Calculated properties

Task: estimate the DFT (PBEsol) result for Pt12FeMn3 (P4/mmm).
Answer: N(E) within ~0.4 eV of EF 0.814 states/eV per atom, spin polarization around the Fermi energy 14.07 % and largest on-site spin moment 3.610 μB

Task: estimate the DFT (PBEsol) result for ordered MgSn0.5Si0.5As2 (I-4) ((110)-plane biaxial strain: -2%).
Answer: strain energy Es 5.905 meV per atom and ⟨σ∥⟩ (tension positive) -1.778 GPa